SnPdNi2 [P4/mmm, #123] by PET-OMAD-S (machine-learned potential) (remark: doubtful: the cell and its end members may not have kept one structure) → mixing energy relative to Pd3Sn and Ni3Sn in the Pm-3m structure 38.01 meV/atom